First-principles data

formula	space group	system	theory	remark	result
ZnGeN2	P-6m2	-	vdW-DF-cx	doubtful	density of states within about 0.2 eV of the Fermi level 0.340 states/eV per atom
cubic TiNbCo4	F-43m	+1.5% biaxial strain in the (001) plane, other dimensions held	LDA	-	density of states within about 0.2 eV of the Fermi level 1.647 states/eV per atom; spin polarisation near the Fermi level -1.72 %; largest spin moment on one atom 0.141 μB
orthorhombic HfTaW	Imma	-	PBE	-	density of states within about 0.2 eV of the Fermi level 1.093 states/eV per atom
trigonal CuGaS2 (copper gallium disulfide)	P3m1	-	PBE	-	density of states within about 0.2 eV of the Fermi level 0.111 states/eV per atom
hexagonal TeSbBr	P-6m2	-	rev-vdW-DF2	-	density of states within about 0.2 eV of the Fermi level 0.678 states/eV per atom
trigonal Ga4N3As	P3m1	-	r2SCAN	-	density of states within about 0.2 eV of the Fermi level 0.096 states/eV per atom
monoclinic AgCuAl3	Cm	+2.4% uniaxial strain along [100]	LDA	-	density of states within about 0.2 eV of the Fermi level 0.321 states/eV per atom; energy relative to the unstrained cell 2.399 meV/atom; uniaxial stress, positive in tension 1.542 GPa
monoclinic SiC (carborundum)	Cm	-	GFN1-xTB (tight binding)	-	density of states within about 0.2 eV of the Fermi level 0.189 states/eV per atom
rhombohedral LiZn	R-3m	at 1.5 GPa	AM05	-	density of states within about 0.2 eV of the Fermi level 0.316 states/eV per atom; mean Fermi velocity 9.849 10⁵ m/s
orthorhombic Zn3CTe	Pmmm	-	PBEsol+SOC	-	density of states within about 0.2 eV of the Fermi level 0.210 states/eV per atom
TiTaAl2	Pmmm	at 3 GPa	r2SCAN	-	density of states within about 0.2 eV of the Fermi level 0.546 states/eV per atom
Ta2Nb2AsP3	Pmm2	+2.4% uniaxial strain along [100], other dimensions held	optB86b-vdW	doubtful: the k-mesh, or the interpolation on it, may be too coarse	density of states within about 0.2 eV of the Fermi level 0.127 states/eV per atom
Pt2Ni2SiGe3	Pm	-	PBE	-	density of states within about 0.2 eV of the Fermi level 0.326 states/eV per atom
Cu3Au-type Mg3In	-	-	LDA	-	density of states within about 0.2 eV of the Fermi level 0.402 states/eV per atom; mean Fermi velocity 10.51 10⁵ m/s
TiTa2NbC4	Cmmm	-0.8% biaxial strain in the (001) plane	PBE	-	density of states within about 0.2 eV of the Fermi level 0.322 states/eV per atom; energy relative to the unstrained cell 2.879 meV/atom; mean in-plane stress, positive in tension -5.317 GPa
rhombohedral Hf2CN	R-3m	-	vdW-DF2	-	density of states within about 0.2 eV of the Fermi level 0.248 states/eV per atom; mean Fermi velocity 8.331 10⁵ m/s
tetragonal CuSn2ZnO4	P4mm	-	PBE+D3	-	density of states within about 0.2 eV of the Fermi level 0.218 states/eV per atom
HfPdSi2	Pmc21	-	PBEsol	-	density of states within about 0.2 eV of the Fermi level 0.357 states/eV per atom
orthorhombic Sb3AlAs4	Pmm2	-	r2SCAN	-	density of states within about 0.2 eV of the Fermi level 0.155 states/eV per atom
InPbSe2	P4/mmm	-	PBEsol	-	density of states within about 0.2 eV of the Fermi level 0.320 states/eV per atom; mean Fermi velocity 6.006 10⁵ m/s
hexagonal Pd2Si (dipalladium silicide)	P63/mmc	at 6 GPa	SCAN	-	density of states within about 0.2 eV of the Fermi level 0.411 states/eV per atom
tetragonal Zn4AsI5	I4/mmm	-	PBE+D3(BJ)	doubtful	density of states within about 0.2 eV of the Fermi level 0.219 states/eV per atom
trigonal TiWN	P3m1	-	r2SCAN	-	density of states within about 0.2 eV of the Fermi level 0.390 states/eV per atom; mean Fermi velocity 5.513 10⁵ m/s
cubic Sn (elemental tin)	Fm-3m	-	r2SCAN	-	density of states within about 0.2 eV of the Fermi level 0.506 states/eV per atom; mean Fermi velocity 15.58 10⁵ m/s; energy relative to the P63/mmc structure 230.7 meV/atom